DFT results

Calculations on Tm$_2$O$_2$S (P-3m1, no. 164) with r²SCAN+rVV10 (remark: 4f levels left out) yield a computed energy gap of 3.43 eV.
Calculations on Sn4SF6 (R3) with DD-r²SCANH with spin-orbit coupling yield a computed energy gap of 3.88 eV.
Calculations on Mg$_9$Zn$_3$As$_4$Te$_6$ (P3m1, no. 156) with DFT-HSE06 yield a computed energy gap of 1.32 eV.
Calculations on GdBi$_5$MnGe$_5$Te$_{15}$ (Cm, no. 8) with DFT-HSE06 yield a computed energy gap of 1.27 eV.
With DFT-HSE06, we obtain for SrBON (P2$_1$/c, no. 14) a computed energy gap of 4.75 eV.
Calculations on Ni$_2$Al$_3$Si (P-3m1, no. 164) with DFT-r2SCAN yield a computed energy gap of 0.00 eV.
Calculations on Li2CuI3 (Cmc21) with DFT-HSE06 yield a computed energy gap of 4.11 eV.
With DFT-HSE06, we obtain for Sn$_4$O$_7$(NO$_3$)$_2$ (P2$_1$, no. 4) a computed energy gap of 2.74 eV.
Calculations on ScBe$_2$ (Fd-3m, no. 227) with DFT-r2SCAN yield a computed energy gap of 0.00 eV.
With DD-r²SCANH with spin-orbit coupling, we obtain for Al$_2$SbAs (P-4m2, no. 115) a computed energy gap of 1.63 eV.
With DFT-r2SCAN, we obtain for Ni2In-type MnPtGa a computed energy gap of 0.00 eV.
With DFT-HSE06, we obtain for SiTe$_2$ (I-42d, no. 122) a computed energy gap of 2.27 eV.
With DFT-HSE06, we obtain for LiDyO$_2$ (R-3m, no. 166) (remark: 4f levels left out) a computed energy gap of 5.90 eV.
With DFT-r2SCAN, we obtain for Sr$_2$AlVO$_6$ (Fm-3m, no. 225) a computed energy gap of 1.52 eV.
With DFT-r2SCAN, we obtain for ScHf$_3$C$_4$ (P2/m, no. 10) a computed energy gap of 0.00 eV.
With DFT-HSE06, we obtain for Zn$_2$TiON$_2$ (Cmc2$_1$, no. 36) a computed energy gap of 2.46 eV.
Calculations on Ni$_2$CuZn$_2$Si (P4/mmm, no. 123) with DFT-r2SCAN yield a computed energy gap of 0.00 eV.
With DFT-r2SCAN, we obtain for Ti$_{13}$Si$_3$B$_{20}$ (P-6m2, no. 187) a computed energy gap of 0.00 eV.
With DFT-HSE06, we obtain for CsK$_2$BiO$_3$ (P2$_1$3, no. 198) a computed energy gap of 4.56 eV.
Calculations on CaPt$_3$O$_6$ (Cmmm, no. 65) with DFT-HSE06 yield a computed energy gap of 1.11 eV.
Calculations on Ag16PbMg7Ge8Se32 (P-4) with HSEsol yield a computed energy gap of 1.13 eV.
With DFT-HSE06, we obtain for SrFeO$_4$ (I4$_1$/amd, no. 141) a computed energy gap of 3.15 eV.
Calculations on InGaBr$_3$ (Pc, no. 7) with r²SCANh yield a computed energy gap of 3.56 eV.
With DFT-HSE06, we obtain for Ba$_3$GeS$_4$ (Pmn2$_1$, no. 31) a computed energy gap of 2.12 eV.
Calculations on PbZn8Ge3O16 (P2) with DFT-r2SCAN yield a computed energy gap of 1.70 eV.
Calculations on InGa3O6 (P-1) with DFT-HSE06 yield a computed energy gap of 3.71 eV. In experiments on (In0.25Ga0.75)2O3 (alloy), the band gap is 4.55 eV (PLD film).
With DFT-HSE06, we obtain for CdZnGe$_2$O$_6$ (C2/c, no. 15) a computed energy gap of 3.51 eV.
Calculations on Ag$_3$Ti$_4$S$_8$ (R3m, no. 160) with DFT-HSE06 yield a computed energy gap of 0.73 eV.
With DFT-r2SCAN, we obtain for Ca$_4$Ta$_2$O$_9$ (P2$_1$/c, no. 14) a computed energy gap of 4.52 eV.
Calculations on Tl$_3$Ga$_5$O$_{12}$ (P2$_1$, no. 4) with DFT-HSE06 yield a computed energy gap of 1.94 eV.
With DFT-r2SCAN, we obtain for SrCd$_3$GeS$_6$ (Cc, no. 9) a computed energy gap of 2.59 eV.
With DFT-HSE06, we obtain for Mg$_3$Al$_4$O$_9$ (P-1, no. 2) a computed energy gap of 6.79 eV.